| crystal | space group | functional | shear modulus [GPa] | Young's modulus [GPa] | Poisson ratio | density [g/cm³] | hydrostatic bulk modulus [GPa] | universal anisotropy index |
|---|---|---|---|---|---|---|---|---|
| VP4 | C2/c | DFT (r2SCAN) | 61.7 | 148 | 0.20 | 3.51 | 78.3 | 3.0 |
| Y2Ir4Ga3Sn | P-4m2 | DFT (r2SCAN) | 30.0 | 84.4 | 0.41 | 11.3 | 148 | 0.74 |
| MoCrIr2 | Pmm2, No. 25 | DFT (r2SCAN) | 158 | 399 | 0.26 | 15.6 | 281 | 0.16 |
| potassium perbromate (KBrO4) | Pnma, No. 62 | DFT (r2SCAN) | 9.7 | 25.1 | 0.29 | 3.09 | 20.3 | 0.64 |